First-principles data

C6H12Te2 (P-1), lattice fixed to that of C6H12Se2 by GW (G0W0 from r²SCAN) => theoretical smallest direct gap 2.835 eV